N2H4* dissociation to 2 NH2* on Ir(100) | RPBE//rev-vdW-DF2 (remark: not checked against measurements) | reaction energy with each species adsorbed separately -2.05 eV
the reaction O3* → O2* + O* on Rh(211) precovered with 7.5 O per nm², 1.07 nm² cell | RPBE//rev-vdW-DF2 (remark: not checked against measurements; a stray imaginary mode, so a lower structure may lie near; an adsorbed state may be short-lived; it may split as it lands) | reaction energy with each species adsorbed separately -2.08 eV
Ge(110) surface with each topmost Ge atom bonded to one H atom, etch step (*Ge)(*GeH)2GeF + F2(g) → (*GeH)2GeF2 + *GeF (F2 breaking the Ge-Ge back bond), simulation cell of 1.36 nm² | rev-vdW-DF2//r2SCAN+rVV10 (remark: not checked against measurements) | reaction energy from separated reactants to product -5.91 eV
a-Si:H supercell of composition H12Si108 (hydrogen atomic fraction 10%), reaction Si-Si + H2S → Si-SH + H-Si of one molecule with one Si-Si bond, attack on Si bonded to 4 Si at one representative 2.36 Å bond, displacing Si bonded to 4 Si at 88°, 102° and 111° to the breaking bond | r2SCAN+rVV10 (remark: this method missed its lab check on reaction energies; a learned potential made the glass; other bonds change too; some cells of the glass have a lower form) | energy of the product minus that of the free molecule plus the empty glass 1.85 eV